First-principles data

compound & space group & method & computed band gap [eV] \\
\hline
monoclinic CuAgGeS$_{2}$Te & Cm, no. 8 & PBEsol & 0.16 \\